{"formula": "B2 VRu", "sg": "Pm-3m", "case": "(110) surface, 16.8 Å film", "xc": "PBEsol", "work function [eV]": 4.75}
{"formula": "RuIr2Co2", "case": "(0001) thin film, about 10 Å thick (on the ordered crystal's own axes)", "xc": "optB86b-vdW", "work function [eV]": 5.64}
{"formula": "TaNi3", "case": "(0001) thin film, about 13 Å thick, with Cu for the outermost Ni", "xc": "LDA", "work function [eV]": 4.89}
{"formula": "Ru4Co", "case": "(0001) thin film, about 11 Å thick ({111} on the underlying cubic axes), with Fe for the outermost Ru", "xc": "LDA", "remark": "doubtful", "work function [eV]": 5.03}
{"formula": "ordered Mg2In2.5Ga0.5", "case": "(001) thin film, about 14 Å thick (on the ordered crystal's own axes), with Pb for the outermost In", "xc": "HISS", "work function [eV]": 3.89}
{"formula": "WPt5Zn4", "sg": "P4/mmm", "case": "(101)-oriented surface, 5.5 Å film", "xc": "r²SCAN", "work function [eV]": 4.86}
{"formula": "BaZnAl3", "sg": "I-4m2", "case": "(100)-oriented surface, 13.4 Å film", "xc": "HSE06", "work function [eV]": 3.52}
{"formula": "YScGa", "sg": "P4/nmm", "case": "(100)-oriented surface, 8.5 Å film", "xc": "HSEsol", "work function [eV]": 2.84}
{"formula": "ordered Ta0.875Nb0.125", "sg": "I4/mmm", "case": "(100)-oriented surface, 4.6 Å film", "xc": "r²SCAN", "work function [eV]": 4.63}
{"formula": "Y2PtSi", "case": "(001) thin film, about 7 Å thick (on the ordered crystal's own axes), with La for the outermost Y", "xc": "HSEsol+SOC", "work function [eV]": 2.02}
{"formula": "V2MoAu", "case": "(100) thin film, about 9 Å thick (on the ordered crystal's own axes), with Ag for the outermost Au", "xc": "PBEsol", "work function [eV]": 3.91}
{"formula": "BaNiGa2", "sg": "R-3m", "case": "(11-20) surface, 10.4 Å film", "xc": "WC", "work function [eV]": 3.00}
{"formula": "Ba2Sc2Sb2P", "sg": "I4/mmm", "case": "(100)-oriented surface, 4.9 Å film", "xc": "r²SCAN", "work function [eV]": 2.16}
{"formula": "Ti2ZnGe3", "case": "(110) thin film, about 8 Å thick (on the ordered crystal's own axes), with Hf for the outermost Ti", "xc": "PBEsol", "work function [eV]": 4.11}
{"formula": "Co3Cu2Al2", "sg": "R3m", "case": "(11-20) surface, 5.2 Å film", "xc": "r²SCAN", "work function [eV]": 4.35}
{"formula": "niobium(IV) fluoride", "sg": "I4/mmm", "case": "ultrathin sheet, 2 layers", "xc": "optPBE-vdW", "work function [eV]": 5.52}
{"formula": "MnP-type rhodium monoarsenide", "case": "(100)-oriented surface, 11.2 Å film", "xc": "TM", "work function [eV]": 4.92}
{"formula": "ScAgAs2", "case": "(101) thin film, about 11 Å thick (on the ordered crystal's own axes), with Pd for the outermost Ag", "xc": "PBEsol", "work function [eV]": 3.80}
{"formula": "Sc3PdGa2", "sg": "P4/mmm", "case": "(101)-oriented surface, 6.3 Å film", "xc": "PBEsol", "work function [eV]": 3.88}
{"formula": "HfZrS2Se2", "case": "selenium-site bismuth (site 1 of 4) in a sheet, 1 in 12", "xc": "r²SCAN+D3(BJ)-ATM", "work function [eV]": 5.47}
{"formula": "WRu2Si", "sg": "P4/mmm", "case": "(110)-oriented surface, 4.0 Å film", "xc": "HSEsol+SOC", "work function [eV]": 4.85}
{"formula": "lacunar spinel Ti4GaS8", "case": "(001)-oriented surface, 14.8 Å film", "xc": "LDA", "work function [eV]": 5.07}
{"formula": "Pd6Ge2As", "sg": "P-62m", "case": "(10-10)-oriented surface, 5.9 Å film", "xc": "HSE03", "work function [eV]": 4.53}
{"formula": "MnFe3Ni2", "sg": "P4mm", "case": "(110)-oriented surface, 8.0 Å film", "xc": "HSE06", "remark": "doubtful", "work function [eV]": 4.48}
{"formula": "Y2IrGe", "case": "(010) film, about 8 Å thick (on the ordered crystal's own axes), with Rh for the outermost Ir", "xc": "LDA", "work function [eV]": 3.37}
{"formula": "RuB", "sg": "I41md", "case": "(100) surface, 8.5 Å film", "xc": "r²SCAN", "work function [eV]": 4.60}
{"formula": "purple plague (AuAl2)", "case": "(311)-oriented surface, 5.4 Å film", "xc": "r²SCAN", "work function [eV]": 4.50}
{"formula": "Co", "sg": "Fm-3m", "case": "(111) surface, 4.0 Å film", "xc": "r²SCAN", "work function [eV]": 4.94, "experimental value": "Co (fcc, Fm-3m): work function 5 eV"}
{"formula": "SrNbO3", "sg": "Pnma", "case": "(001)-oriented surface, 5.7 Å film", "xc": "PBEsol", "work function [eV]": 2.63}
{"formula": "Sr2Ag3In6", "sg": "P-62m", "case": "(10-10) surface, 21.9 Å film", "xc": "AM05", "work function [eV]": 2.95}
{"formula": "Sc6SiSe5", "sg": "C2/m", "case": "(010) surface, 17.2 Å film", "xc": "PBEsol", "work function [eV]": 3.10}
{"formula": "Ba2Mg6Sn3", "sg": "P-62m", "case": "(10-10) surface, 22.7 Å film", "xc": "r²SCAN", "work function [eV]": 3.01}